DFT results

Sc8RuPtPd4Zn2 (space group C2/m) by DFT (PBEsol) -> mean atomic volume 17.3 Å3/atom
Hf2Zr3C2N3 (space group #139) by r2SCAN meta-GGA -> mean atomic volume 12.2 Å3/atom
WTiO4 (space group #4) by MACE-MPA-0 (machine-learned potential) -> mean atomic volume 10.8 Å3/atom
Ni7Si3 (space group #12) by DFT (PBEsol) -> mean atomic volume 10.6 Å3/atom
InGa2Sb3 (space group #20) by MACE-MPA-0 (machine-learned potential) -> mean atomic volume 25.4 Å3/atom
ordered Mo0.5W0.5Fe2Pt3 (space group #139) by r2SCAN meta-GGA -> mean atomic volume 14.4 Å3/atom
Sc3RuGa2Al3 (space group #189) by PET-MAD-S 1.6 (machine-learned potential) -> mean atomic volume 17.5 Å3/atom
Cu3SbTe4 (space group #31) by DFT (PBEsol) -> mean atomic volume 27.1 Å3/atom
Zr3PdPt3As4 (space group #8) by HSE06 hybrid DFT -> mean atomic volume 20.4 Å3/atom
CaPtGeSi2 (space group #107) by r2SCAN meta-GGA -> mean atomic volume 18.4 Å3/atom
MgLaAgSi2 (space group #119) by PET-OMAD-S (machine-learned potential) -> mean atomic volume 19.8 Å3/atom
Cr2SbTe6 (space group #162) by DFT (PBEsol) (remark: not the ground state) -> mean atomic volume 26.6 Å3/atom
ordered LaP0.2As0.8 (space group #71) by r2SCAN meta-GGA -> mean atomic volume 29.4 Å3/atom
Zr5ScSn2 (space group #139) by r2SCAN meta-GGA -> mean atomic volume 22.3 Å3/atom
Li9SbAs2 (space group #71) by DFT (PBEsol) -> mean atomic volume 15.1 Å3/atom
Pd8Zn2As (space group #71) by r2SCAN meta-GGA -> mean atomic volume 15.1 Å3/atom
Zr3VCo2 (space group #42) by r2SCAN meta-GGA -> mean atomic volume 16.7 Å3/atom
Cs2Ga2P2O (space group #12) by WC -> mean atomic volume 24.3 Å3/atom
GeBiSbTe4 (space group Pm) by rev-vdW-DF2 -> mean atomic volume 31.9 Å3/atom
SrCa2Zn2 (space group #139) by DFT (PBEsol) -> mean atomic volume 30.5 Å3/atom
LaAg2Al2 (space group #69) by PET-OMat-S (machine-learned potential) -> mean atomic volume 21.8 Å3/atom
CaAg2SiSe4 (space group #23) by SevenNet-0 (machine-learned potential) -> mean atomic volume 24.9 Å3/atom
Fe4Co3Pd (space group I41/amd) by EAM (force field) -> mean atomic volume 11.8 Å3/atom
Ca2MgInO (space group #123) by r2SCAN+D3(BJ) -> mean atomic volume 20.4 Å3/atom